[transition-state theory on r²SCAN+rVV10] amorphous SiO2 with 4.1 OH per nm², reaction C2H2N3* + H2 → triazole + H* at a full inhibitor layer of 1,2,4-triazole (bound by triazole + OH* → C2H2N3* + H2O; 3.4 per nm²), 1.45 nm² cell, gas at 10 Pa (remark: this method missed its lab check on layers' densities and losses; one patch of a glass that a learned potential made; the slab has a lower form): common logarithm of k_des in s⁻¹ for the volatile product at 250 °C = 10.7, log10 of the reaction probability per impingement at T = 250 °C = -15.5
[HSE06 (relaxed in HSE06)] N_O in amorphous In-Ga oxide (In:Ga = 2:1), at an O site originally bonded to Ga at 1.90 Å, In at 2.14 Å, In at 2.20 Å, In at 2.43 Å (remark: a learned potential made the glass; not checked against measurements, and a related check on crystals missed; one site in one model): effective correlation energy U = -0.29 eV